Computed values

Calculations on KAsF₆ (potassium hexafluoroarsenate) in R-3 with r2SCAN yield a theoretical band gap of 6.55 eV. With r2SCAN, we obtain for Mn2Rh in Cmcm a density of 8.45 g/cm³, an energy above competing phases of -29 meV/atom, a cohesive energy of 4.36 eV/atom and a states at Fermi level of 0.45 per eV per atom.